HISS gives the vacancy–vacancy complex (v_{O}–v_{Zn}) in indium gallium zinc oxide (P2/m, monoclinic) (ordered cation arrangement, at the O site with 2 Ga and 2 Zn nearest neighbours, mean distance 1.99 Å, net magnetization 0 μB in charge state +2 and 1 μB in charge state +1, metastable structure in charge state +2) (remark: may be a broken-symmetry spin state; one charge is never the lowest (negative U)) a total mass-weighted distortion ΔQ (+2/+1) of 5.82 amu^½ Å and a largest atom displacement on changing charge state, +2/+1 of 0.30 Å.